A neutral vacant Zn site (VZn) (next to 5 Ni, 8 Zn and 1 Zr) in monoclinic ZrNi₅Zn₇ in C2, no. 5 (periodic cell with 26 atoms) was studied in OFR2, where its DOS near E_F (about ±0.4 eV) equals 0.591 states/eV per atom.
Ge at the In position (GeIn) in orthorhombic In₂SnO₅ in Cmcm, no. 63 (1-in-8 replacement) was studied in r²SCAN, where its a-axis length equals 3.972 Å, its b-axis lattice constant equals 10.70 Å, its c-axis length equals 10.56 Å, its mean dopant–neighbour distance over the 6 closest atoms equals 2.083 Å and its per-atom volume change ΔV/V_0 equals -0.883 %.
The (010) surface of Pd3Ge in Pnma (11.6 Å film) was studied in r²SCAN, where its work function Φ equals 4.45 eV.
monoclinic ZnCd₅Se₃S₃ in Pm, no. 6 was studied in PBEsol (remark: doubtful), where its static k value equals 11.1.
A (110) slab of cubic MgFeRhPt in F-43m, no. 216 (t_film = 8.6 Å) was studied in HSE06 (remark: doubtful: it includes the strain energy of another functional's geometry), where its specific surface energy equals 1.70 J/m².
Within r2SCAN+SOC, orthorhombic InGeGaTe₃ in Fmm2, no. 42 is found to have a DOS near E_F (about ±0.4 eV) of 0.334 states/eV per atom.
The (001) surface of Pt2Pd5 in C2/m (18.2 Å film) was studied in HSE12s, where its DOS near E_F (about ±0.2 eV) equals 1.114 states/eV per atom.
Within PBEsol, Zn at the Mn position (ZnMn) in orthorhombic MnAu₃Cu₄ in Pmma, no. 51 (1-in-4 replacement) is found to have a DOS near E_F (about ±0.4 eV) of 0.368 states/eV per atom, a spin polarization near the Fermi level of -19.17 %, a net magnetic moment of the simulation cell (spin only) of 11.95 μB and a max. atomic spin moment m_s of 3.799 μB.
Within GAM, a neutral vacant Pd site (VPd) in monoclinic PdZn₃ in C2/m, no. 12 (palladium-rich, 32 atoms/cell) (remark: doubtful: it includes the strain energy of another functional's geometry) is found to have a formation enthalpy of 2.41 eV.
Within r2SCAN+rVV10, a neutral vacant Cu site (VCu) in cubic Ir₄Cu₃O₁₂ in Im-3, no. 204 (relative to the pure elements, supercell of 38 atoms) is found to have a formation enthalpy of 2.09 eV.
The (110) surface of BaLa3 in P4/mmm (13.1 Å film) was studied in LDA, where its work function Φ equals 2.78 eV.
A neutral vacant Ti site (VTi) in tetragonal TiTaWRu in P4mm, no. 99 (relative to the pure elements, supercell of 32 atoms) was studied in r²SCAN, where its formation enthalpy equals 4.81 eV.
A (100) slab of tetragonal In₄AlP₄As in I-4m2, no. 119 (t_film = 8.3 Å) was studied in HSE03, where its theoretical lowest direct band-gap energy E_dir equals 1.788 eV.
Neutral antisite Ga on the P sublattice (GaP) (next to 4 In) in monoclinic In₃Ga₂P₂Sb₃ in Cm, no. 8 (periodic cell with 30 atoms) was studied in HISS (remark: doubtful: the moment doesn't fit the electron count, so bands are partly filled on this k-mesh), where its theoretical E_LUMO − E_HOMO equals 0.000 eV, its net magnetic moment of the simulation cell (spin only) equals 1 μB and its max. atomic spin moment m_s equals 0.154 μB.
Within r2SCAN+rVV10, Pb at the Nb position (PbNb) in hexagonal NbAu₂ in P6/mmm, no. 191 (1-in-9 replacement) is found to have a DOS near E_F (about ±0.4 eV) of 0.443 states/eV per atom.
Within HSE06, popovite (Cu₅As₂O₁₀) is found to have a theoretical widest gap in the density of states around E_F of 3.053 eV, a theoretical E_LUMO − E_HOMO of 3.053 eV and a max. atomic spin moment m_s of 0.772 μB.
cubic Fe₉S₈ in Fm-3m, no. 225 was studied in SevenNet-l3i5 (machine-learned potential), where its average volume per atom equals 14.0 Å³/atom.
Within BEEF-vdW, Te at the Sb position (TeSb) in orthorhombic InGa₄As₄Sb in Imm2, no. 44 (1-in-5 replacement) (remark: doubtful: it includes the strain energy of another functional's geometry) is found to have a substitution energy E_sub of -0.31 eV.
CaPt4Si2 in P42/mnm was studied in AM05, where its DOS near E_F (about ±0.4 eV) equals 0.420 states/eV per atom.
Within PBEsol, the (10-10) surface of Mg6La2Ge3 in P-62m (7.1 Å film) is found to have a specific surface energy of 0.98 J/m².
Within BEEF-vdW, SrCaPd4Sn2 in P-6m2 is found to have a DOS near E_F (about ±0.4 eV) of 0.500 states/eV per atom.
Within PBEsol, a (010) slab of orthorhombic CrCoP in Pnma, no. 62 (t_film = 7.0 Å) is found to have a DOS near E_F (about ±0.2 eV) of 0.831 states/eV per atom, a spin polarization near the Fermi level of 34.70 % and a max. atomic spin moment m_s of 2.570 μB.
A (11-20) slab of trigonal Ta₂TiSiC₄ in P3m1, no. 156 (t_film = 6.5 Å) was studied in r²SCAN, where its specific surface energy equals 2.08 J/m².
A neutral Se-on-Mo antisite in W2MoSe2Te4 in P-6m2 (36-atom cell) was studied in r2SCAN+rVV10, where its net magnetic moment of the simulation cell (spin only) equals 0.000 μB and its max. atomic spin moment m_s equals 0.000 μB.